Calculations on CaC2-type BaO$_2$ (+2.4% biaxial strain in the (001) plane, other dimensions held) with vdW-DF2 yield a lowest optical phonon frequency at Γ (imaginary shown as negative) of 40.87 cm^-1.